DFT results

Compound & Symmetry & Case & Theory & Remark & Total magnetic moment per atom [μB per atom] \\
\hline
Pt2CoRh & R-3m & (11-20) facet, 4.0-Å-thick slab & HSEsol & doubtful: the cells may be in different spin or electronic states, so their differences needn't come from the stated change & 1.11 \\
TaCrC2 & P4/mmm & (110) facet, 6.5-Å-thick slab & DFT-LDA & doubtful & 0.04 \\
CoFe6 & I4/mmm & - & r²SCAN & - & 2.53 \\
Co8W3Nb & P-4m2 & - & GGA-PBEsol & - & 0.16 \\